| formula | symmetry | case | theory | result | experiment |
|---|---|---|---|---|---|
| Cd6GaCr16GeAsS31 | Cm | - | r²SCAN | magnetic moment 0.9 μ_B/atom | - |
| Mn3Ge | Pm-3n | (211) surface | r²SCAN | workfunction 4.0 eV | - |
| LiGaTe2 | I-42d, no. 122 | - | r2SCANh | calculated E_gap 1.6 eV | LiGaTe2 (chalcopyrite, I-42d): band gap 2.41 eV (single crystal, 298 K) |
| Ti2RuSi | F-43m | - | r²SCAN | mass per unit volume 6.55 g cm⁻³; energy relative to competing phases 209 meV/atom; E_coh 5.73 eV/atom; DOS at the Fermi level 0.50 per eV per atom | - |
| In2Sn2S5 | Pmmn | - | r2SCAN+rVV10 | volume 24 Å³ per atom | - |
| Mg3Mn2N4 | C2/m, no. 12 | - | HSE | calculated E_gap 2.5 eV | - |
| Ca3NbO5 | P2_1/c, no. 14 | - | HSE | calculated direct gap Eg^dir 2.18 eV; mass per unit volume 4.13 g cm⁻³ | - |
| HfWN3 | Pnma, no. 62 | - | r²SCAN | modulus of elasticity in shear 169.8 GPa; Young modulus 433 GPa | - |
| SrInRhO4 | P2_1/c, no. 14 | - | r²SCAN | volume 12 Å³ per atom | - |
| MoMn4OsZn2C | Pmmm, no. 47 | - | r2SCAN with spin-orbit coupling, self-consistent | magnetic anisotropy constant K (r²SCAN, self-consistent) 5.25 MJ/m³; self-consistent r2SCAN magnetic anisotropy energy per magnetic atom 0.895 meV | - |
| Hf3Sn | Pm-3m | - | r²SCAN | heat of formation -0.3 eV/atom | - |
| Y4InN5 | R3m | - | r²SCAN | mass per unit volume 5.93 g cm⁻³; energy relative to competing phases 124 meV/atom; E_coh 5.75 eV/atom | - |
| LiWO2 | C2/c, no. 15 | - | r2SCAN+U | mass per unit volume 9.39 g cm⁻³; energy relative to competing phases 247 meV/atom | - |
| La4Cr4O11 (010) | Pm, no. 6 | - | r2SCAN+U | surface formation energy 1.6 J/m2 | - |
| La3NbS5 | P4/mmm, no. 123 | - | r2SCAN+rVV10 | calculated E_gap 0.0 eV | - |
| HfRu2Te6 | Pnnm, no. 58 | - | r2SCAN+rVV10 | heat of formation -0.4 eV/atom | - |
| CuCrTiO4 | P2_1, no. 4 | - | r2SCAN+U | mass per unit volume 5.17 g cm⁻³; energy relative to competing phases 128 meV/atom | - |
| SrNiN | Cmcm | - | r²SCAN | modulus of elasticity in shear 32 GPa; Young modulus 82 GPa | - |
| Mn3RuSi4 | R3 | double counting: fixed, bands: r2scan, kelvin: 600 | r2SCAN+DMFT at 600 K with a fixed double counting | percentage of magnetic-ion-derived states at the poorer edge of the DMFT gap Eg, reported as 0 if Eg is zero or set by a wide band 0.00 % | - |
| La3AgO5 | P6_3/mcm, no. 193 | - | r²SCAN | magnetic moment 0.0 μ_B/atom | - |
| Mn2IrPt (021) | Cmmm, no. 65 | - | r²SCAN | surface formation energy 2.1 J/m2 | - |
| MoSbS4 | P3, no. 143 | - | r2SCAN+rVV10 | mass per unit volume 4.54 g cm⁻³; energy relative to competing phases 61 meV/atom; E_coh 4.09 eV/atom; DOS at the Fermi level 0.23 per eV per atom | - |
| MgMn4Ir2Pt5 | P4/mmm, no. 123 | - | r²SCAN | mass per unit volume 15.24 g cm⁻³; E_coh 5.25 eV/atom; DOS at the Fermi level 0.66 per eV per atom | - |
| Hf5Fe2Cu | Cm, no. 8 | - | r²SCAN | heat of formation -0.1 eV/atom | - |
| Ba2BiInO6 | Fm-3m, no. 225 | - | r²SCAN | bulk modulus 131 GPa | - |
| HfWO4 | P21/c | - | r²SCAN | modulus of elasticity in shear 120 GPa; Young modulus 313 GPa | - |
| RhVS4 | P2_1/c, no. 14 | - | r2SCAN+rVV10 | mass per unit volume 4.65 g cm⁻³; energy relative to competing phases 85 meV/atom; E_coh 4.60 eV/atom; DOS at the Fermi level 0.24 per eV per atom | - |
| ScTi3Sb4 | R-3m | - | r2SCAN+rVV10 | maximum local magnetic moment 0.77 Bohr magnetons; volume magnetization μ0M 0.00 T; abs((N_↑ − N_↓)/(N_↑ + N_↓)) at EF 0.00 % | - |
| SiSe | C2, no. 5 | - | r2SCAN+rVV10 | heat of formation -0.3 eV/atom | - |
| MgB7 | Amm2, no. 38 | - | r²SCAN | mass per unit volume 2.52 g cm⁻³; energy relative to competing phases 124 meV/atom; E_coh 5.67 eV/atom | MgB7 (MgAlB14 type, Imma): density 2.59 g/cm³ (powder) |
| As2O3 | P2_1, no. 4 | - | evGW0 from r2SCAN | evGW0 direct band gap 6.04 eV | As2O3 (monoclinic, P21/c): band gap 4.0 eV |
| Fe6O8(OH)2·H2O | C2, no. 5 | element: Fe | PBEsol+U+V (U and V by linear response) | maximum local magnetic moment (PBEsol+U+V) 3.86 Bohr magnetons | - |